First-principles data

crystal	space group	system	theory	remark	result
the reaction PF* → F* + P* on Si-terminated CoSi2(111)	-	-	rev-vdW-DF2	not checked against measurements	ΔrE for separately adsorbed species -0.67 eV
Al₃Ru₂	I4/mmm, #139	point defect Alᵢ	r2SCAN + dilute-defect thermodynamics	not checked against measurements; a host atom left its site as it relaxed	low-T effective defect formation energy, E_f^eff, for the on-stoichiometry crystal 5.35 eV
alpha-quartz O₂Si	-	point defect Au_Si, spin-polarized, total moment 2 μB at charge state +1 and 1 μB at charge state 0	DD-r2SCAN	such values missed their lab check	vertical optical emission energy, conduction band to defect, charge +1 before capture 6.95 eV; E_opt (vertical), electron photoionization to the conduction band from charge 0 9.49 eV; vertical emission energy for recombination of a valence band hole with the defect in charge state 0 1.09 eV; vertical photoionisation energy for hole release from charge state +1 3.63 eV
Cu (111), bare	-	reaction HfCpCl3 → Hf(C5H5)Cl2* + Cl* (HfCpCl3 = trichloro(cyclopentadienyl)hafnium), surface cell area 0.88 nm²	optB88-vdW//r2SCAN+rVV10	not checked against measurements	ΔE_rxn (separated reactants → adsorbed products) -0.83 eV
Mg-doped polar orthorhombic ZrO₂ (Pca2₁) with Mg on 3.12% of cation sites and charge-compensating vacancies on 1.56% of O sites	-	(111)-oriented film at -3% biaxial strain, single Zr₃₁MgO₆₃ special quasirandom structure	LDA	not checked against measurements	mean strain-clamped static permittivity, electronic plus ionic 24.3; clamped out-of-plane dielectric constant of the film (static) 25.8; direction-averaged optical permittivity 5.42; static dielectric constant along the long a axis at fixed strain 19.7; static dielectric tensor component ε22 at constant strain 24.1; κ along the polar axis c (static, fixed strain) 29.2
bare (0001)-oriented ruthenium surface	-	S atom (bonded to 3 Ru of the surface) of reacted H2S (split into S (on Ru) and 2 × H (on Ru)), 0.99 nm⁻² coverage	r2SCAN ΔSCF on r2SCAN+rVV10 geometries	other products may be lower	binding energy Eb of the sulfur 2p3/2 level with respect to the Fermi energy after calibration to one experimental line 161.43 eV
cyclo[CH₂CH₂CH₂CHCH] surface species on molybdenum (110)	-	-	detailed balance with unit sticking on r2SCAN+rVV10//rev-vdW-DF2	the same calculation in rev-vdW-DF2 missed its lab check on binding energies	common logarithm of the desorption rate coefficient k_des in s⁻¹ at 200 °C -4.5; common logarithm of the desorption rate coefficient k_des in s⁻¹ at 300 °C -0.6; common logarithm of the desorption rate coefficient k_des in s⁻¹ at 400 °C 2.1
amorphous InGaZnO4 (cooled at 3 K/ps)	-	Ga atom (bonded to 5 O; 3.29 Å from the defect) at an O vacancy holding one H (charge +1; as H on metal; the missing O was bonded to 1 Ga and 2 Zn; nearest metals Ga at 1.5 Å, Zn at 2.0 Å, Zn at 2.6 Å, Ga at 2.9 Å and Ga at 2.9 Å)	HSE06 on r2SCAN geometries	such values missed their lab check; a learned potential made the glass; includes a lasting rearrangement of the glass	nuclear quadrupole coupling constant C_Q of ⁷¹Ga -7.8 MHz
interstitial O at the (211) twin boundary in θ-CuAl2	-	GB solute coverage = 1.36 atoms nm⁻²	RPBE	not checked against measurements; may include another fault beside the boundary	segregation energy at the most favourable site relative to the corresponding bulk CuAl₂ site, negative if bound -0.39 eV
Cu monomer on Ta(110) with a quarter of the first-layer atoms replaced by Pb	-	-	transition-state theory on PBEsol with r2SCAN+rVV10's prefactor	not checked against measurements; the added element's arrangement is assumed	per-path rate constant for hopping in the lowest-barrier direction at 25 °C 0.0048 s⁻¹; per-path rate constant for hopping in the lowest-barrier direction at 100 °C 4.5 s⁻¹; per-path rate constant for hopping in the lowest-barrier direction at 250 °C 11000 s⁻¹; per-path rate constant for hopping in the lowest-barrier direction at 400 °C 800000 s⁻¹
single O atom inserted into amorphous Ti₃₅Si₂₂N₄₃	-	in one cell, at the most stable site, with nearby atoms Si 1.66, Ti 2.04, Ti 2.12, Ti 2.20 Å away, without zero-point energy	r²SCAN	not checked against measurements; a learned potential made the glass	incorporation energy per atom at the most stable site (triplet O₂ gas reference) -4.29 eV
w-AlN	-	point defect Ru_Al, charge state +1	HSE06	from a small supercell, whose images affect the defect strongly	smallest eigenvalue of the on-site force-constant matrix of Ru 14.7 eV/Å²; on-site IFC of Ru (intermediate axis) 27.4 eV/Å²; on-site IFC of Ru (stiffest axis) 27.4 eV/Å²
gaseous Al(NH2)	-	name: amidoaluminium	binary-encounter-Bethe (BEB) theory on Hartree-Fock orbitals with an ωB97M-V threshold	not checked against measurements	total EI cross section (70 eV) 6.19 Å²; total EI cross section (100 eV) 5.73 Å²; total EI cross section (200 eV) 4.27 Å²; total EI cross section (500 eV) 2.40 Å²; total EI cross section (1000 eV) 1.43 Å²
Si-N bond-breaking reaction in wet etching of silicon nitride by aqueous HF plus H₃O⁺ (cluster model Si(OH)₂F-NHSiH₃)	-	3 more waters included explicitly, 1 mol dm⁻³ etchant with its components already associated, proceeds associatively	PBE0-D3(BJ)/SMD//B3LYP-D4	this method missed its lab check; the change with temperature is unreliable; ωB97M-V's Si-N barriers are far below those from measured etch rates	log₁₀(k_TST/s⁻¹) per bond (80 °C, [preassociated etchant] = 1 M) 5.2
otherwise H-covered Si(110)	-	gain peak (mostly the Si-H stretch of SiH bonded to Si) in the infrared difference spectrum (after less before, reacting groups only, field normal to the surface, 20 cm-1 line width) of the step SiH2Cl* → SiH* + HCl(g) (at two bonded surface atoms (Si-SiH2Cl and Si-H)), 1.3 nm² cell	r2SCAN+rVV10	not checked against measurements; this method's intensities are noisy on Si and Ge, and weak ones by twofold or more; the product may have lower forms	increase in infrared intensity per cell (equivalent single line of the same height) 9.3 km/mol
polar orthorhombic (Pca21) Hf0.5Zr0.5O2 with La on 6.25% of the cation sites and compensating vacancies on 1.56% of the O sites	-	clamped to the polar phase's (111) plane at +2% biaxial strain, in its own lowest orientation, one quasi-random Hf15Zr15La2O63 cell	HSE06 on r2SCAN+rVV10 geometries	not checked against measurements	energy above the polar Pca2_1 film 0.0 meV per formula unit